According to r2SCAN+U, the (010) face of MnO3Si (P21/c, no. 14) (terminated by MnO2 over Mn) has a mean in-plane tensile surface stress of 1.5 N/m.
At the hybrid DFT (HSE06) level, interstitial H next to a Sb vacancy defect in zinc-blende GaSb (remark: v_Sb–H_i can rearrange into a lower defect; shallow levels aren't counted) shows an upper limit of the stable charge-state range of 2 e.
At the DFT (r2SCAN) level, the (10-10) face of InSe2Ta (P-6m2, no. 187) (terminated by Ta over InSe2) shows a vacuum work function of 4.46 eV.
At the hybrid DFT (HSE06) level, the (001) face of As4Si2Sr3 (C2/c, no. 15) (terminated by Si over As, from the bulk band edges) shows an E_vac − E_VBM of 4.39 eV.